First-principles data

DFT (r2SCAN) predicts that CuAg2In2 (space group C2/c, monoclinic) has a Drude plasma energy ħΩ_p of 5.87 eV, a √⟨v_F²⟩ of 10.9 ×10⁵ m/s, a ρλ of 16.3 ×10⁻¹⁶ Ω m², a plasma frequency along the direction where it is lowest of 5.16 eV, a largest intraband plasma frequency of 6.58 eV and a ρλ along the most favorable axis of 13.5 ×10⁻¹⁶ Ω m². DFT (r2SCAN) gives AgAuZn4 (space group F-43m) a Drude plasma energy ħΩ_p of 6.05 eV, a √⟨v_F²⟩ of 11.5 ×10⁵ m/s and a ρλ of 15.8 ×10⁻¹⁶ Ω m². DFT (r2SCAN) predicts that Y2Cu3Ag (space group P4mm, tetragonal) has a Drude plasma energy ħΩ_p of 4.28 eV, a √⟨v_F²⟩ of 5.78 ×10⁵ m/s, a ρλ of 16.3 ×10⁻¹⁶ Ω m², a plasma frequency along the direction where it is lowest of 3.41 eV, a largest intraband plasma frequency of 4.65 eV and a ρλ along the most favorable axis of 13.9 ×10⁻¹⁶ Ω m². DFT (r2SCAN) gives HfTiCoCu (space group F-43m, cubic) a Drude plasma energy ħΩ_p of 3.92 eV, a √⟨v_F²⟩ of 4.40 ×10⁵ m/s, a ρλ of 15.8 ×10⁻¹⁶ Ω m² and a spin polarization of the current of 81 %. DFT (r2SCAN) gives Cu2ZnSbS4 (space group I-42m, tetragonal) a Drude plasma energy ħΩ_p of 1.96 eV, a √⟨v_F²⟩ of 2.69 ×10⁵ m/s, a ρλ of 36.5 ×10⁻¹⁶ Ω m², a plasma frequency along the direction where it is lowest of 1.21 eV, a largest intraband plasma frequency of 2.24 eV and a ρλ along the most favorable axis of 29.5 ×10⁻¹⁶ Ω m². DFT (r2SCAN) gives SrPdPtP (space group Imm2, orthorhombic) a Drude plasma energy ħΩ_p of 4.36 eV, a √⟨v_F²⟩ of 6.88 ×10⁵ m/s, a ρλ of 18.5 ×10⁻¹⁶ Ω m², a plasma frequency along the direction where it is lowest of 2.40 eV, a largest intraband plasma frequency of 5.64 eV and a ρλ along the most favorable axis of 12.4 ×10⁻¹⁶ Ω m². DFT (r2SCAN) predicts that MgAgAuGa (space group F-43m, cubic) has a Drude plasma energy ħΩ_p of 7.61 eV, a √⟨v_F²⟩ of 13.3 ×10⁵ m/s and a ρλ of 11.5 ×10⁻¹⁶ Ω m². DFT (r2SCAN) gives Sc6InGa5 (space group Immm, orthorhombic) a Drude plasma energy ħΩ_p of 3.45 eV, a √⟨v_F²⟩ of 4.55 ×10⁵ m/s, a ρλ of 21.6 ×10⁻¹⁶ Ω m², a plasma frequency along the direction where it is lowest of 3.22 eV, a largest intraband plasma frequency of 3.58 eV and a ρλ along the most favorable axis of 20.6 ×10⁻¹⁶ Ω m². DFT (r2SCAN) gives TbBe13 (space group Fm-3c, cubic) a Drude plasma energy ħΩ_p of 4.22 eV, a √⟨v_F²⟩ of 6.07 ×10⁵ m/s and a ρλ of 17.7 ×10⁻¹⁶ Ω m². DFT (r2SCAN) gives ScZrAu6 (space group Pmm2) a Drude plasma energy ħΩ_p of 4.11 eV, a √⟨v_F²⟩ of 5.50 ×10⁵ m/s, a ρλ of 17.3 ×10⁻¹⁶ Ω m², a plasma frequency along the direction where it is lowest of 3.73 eV, a largest intraband plasma frequency of 4.77 eV and a ρλ along the most favorable axis of 13.3 ×10⁻¹⁶ Ω m². DFT (r2SCAN) gives C15 LuRh2 a Drude plasma energy ħΩ_p of 3.85 eV, a √⟨v_F²⟩ of 4.42 ×10⁵ m/s and a ρλ of 15.3 ×10⁻¹⁶ Ω m². r²SCAN+rVV10 gives BaInAs (space group Pnma, orthorhombic) a Drude plasma energy ħΩ_p of 1.13 eV, a √⟨v_F²⟩ of 4.53 ×10⁵ m/s, a ρλ of 189 ×10⁻¹⁶ Ω m², a plasma frequency along the direction where it is lowest of 0.85 eV, a largest intraband plasma frequency of 1.47 eV and a ρλ along the most favorable axis of 126 ×10⁻¹⁶ Ω m².